Task: estimate the ωB97X-D3(BJ) result for the NbF4I + HI → NbF3I2 + HF TS (protolysis, gas phase) (on the singlet surface).
Answer: magnitude of the imaginary frequency 834 cm-1 and total Hirshfeld charge on the first reactant's atoms -0.04 e

Q: What does ωB97X-D3(BJ) give for the transition state of the gas-phase ligand exchange PtH(CH3)2Cp + SiH4 → PtH2(CH3)Cp + SiH3CH3 (on the singlet surface)?
A: The magnitude of the imaginary frequency is 392 cm-1, the Pt-Si distance (additional bond between the two reactants) is 2.28 Å, the Pt-Si Mayer bond order (additional bond between the two reactants) is 0.63, the Pt-H distance (additional bond between the two reactants) is 1.89 Å, the Pt-H Mayer bond order (additional bond between the two reactants) is 0.26 and the total Hirshfeld charge on the first reactant's atoms is -0.04 e.

Task: estimate the ωB97X-D3(BJ) result for the transition state of the gas-phase ligand exchange Hf(N(CH3)2)3Cp + BH3 → HfH(N(CH3)2)2Cp + BH2N(CH3)2 (singlet pathway, elementary step 2 of 2).
Answer: magnitude of the imaginary frequency 45 cm-1, Hf-B distance (additional bond between the two reactants) 2.55 Å, Hf-B Mayer bond order (additional bond between the two reactants) 0.31, Hf-H distance (additional bond between the two reactants) 2.09 Å, Hf-H Mayer bond order (additional bond between the two reactants) 0.27 and total Hirshfeld charge on the first reactant's atoms 0.23 e

Q: What does ωB97X-D3(BJ) give for the transition state of the gas-phase protolysis SiH(N(CH3)2)3 + N2H4 → SiH(N(CH3)2)2(NHNH2) + HN(CH3)2 (on the singlet surface)?
A: The magnitude of the imaginary frequency is 1309 cm-1 and the total Hirshfeld charge on the first reactant's atoms is 0.00 e.

Q: What does ωB97X-D3(BJ) give for the transition state of the gas-phase reaction MoH2Cp2 + Si(OCH3)(OSiH3)3 → MoH(OSi(OSiH3)3)Cp2 + CH4 (singlet path, step 1 of 2; second reactant: a molecular model of a methoxy group; surface modeled: silica)?
A: The magnitude of the imaginary frequency is 1126 cm-1, the Mo-C distance (additional bond between the two reactants) is 3.22 Å, the Mo-C Mayer bond order (additional bond between the two reactants) is 0.15 and the total Hirshfeld charge on the first reactant's atoms is 0.31 e.

Q: What does ωB97X-D3(BJ) give for the WBr3I2 + HI → WBr2I3 + HBr TS (protolysis, gas phase) (on the doublet surface)?
A: The magnitude of the imaginary frequency is 553 cm-1, the total Hirshfeld charge on the first reactant's atoms is -0.05 e and the net spin population on the first reactant's atoms is 0.98.

Task: estimate the B3LYP-D4/C-PCM result for TS2 (Ga(OH)F(H2O)-OGa(OH)2(H2O) + HCl, Ga–O cleavage, Ga2O3 cluster model, aq.) (3 further explicit waters, etchant at 1 mol/L, its parts already together, a path on which the metal first binds the new group; at this point: Ga-O breaks).
Answer: magnitude of the imaginary frequency 104 cm-1

Q: What does B3LYP-D4/C-PCM give for the second transition state in the aqueous cleavage of the Sc-O bond of Sc(OH)2(H2O)-OSc(OH)2(H2O) (a cluster model of Sc2O3) by HCl (3 further explicit waters, etchant at 1 mol/L, its parts already together, a path on which the metal first binds the new group; at this point: Sc-O breaks)?
A: The magnitude of the imaginary frequency is 76 cm-1.

Task: estimate the ωB97X-D3(BJ) result for the transition state of the gas-phase protolysis Pt(CH3)3Cp + HBr → Pt(CH3)3Br + CpH (on the singlet surface).
Answer: magnitude of the imaginary frequency 93 cm-1 and total Hirshfeld charge on the first reactant's atoms -0.01 e

Q: What does ωB97X-D3(BJ) give for the first-order saddle point along the gas-phase oxidative-addition pathway from Mo(CH2CHCHCH2)2 + CH3CH2I to Mo(CH2CHCHCH2)2(C2H5)I (triplet pathway)?
A: The magnitude of the imaginary frequency is 520 cm-1, the total Hirshfeld charge on the first reactant's atoms is -0.07 e and the net spin population on the first reactant's atoms is 1.57.

Task: estimate the ωB97X-D3(BJ) result for the TS for the abstraction SnCl2 + GeH3 → SnCl + GeH3Cl in the gas phase (on the doublet surface).
Answer: magnitude of the imaginary frequency 202 cm-1, Sn-Ge distance (additional bond between the two reactants) 2.95 Å, Sn-Ge Mayer bond order (additional bond between the two reactants) 0.49, total Hirshfeld charge on the first reactant's atoms -0.13 e and net spin population on the first reactant's atoms 0.71

Q: What does B3LYP-D4/C-PCM give for the second TS in the Y-O bond-breaking reaction of the Y2O3 model cluster YCl2(H2O)-OY(OH)2(H2O) with HF2⁻(aq) (3 further explicit waters, etchant at 1 mol/L, a path on which the metal first binds the new group; at this point: Y-F forms)?
A: The magnitude of the imaginary frequency is 107 cm-1.